Simulation summary

[r2SCAN meta-GGA] Co₄InSn₆ [I4̄2m, #121]: real dielectric function ε_1(633 nm) = 13, imaginary part of the dielectric function at 633 nm = 20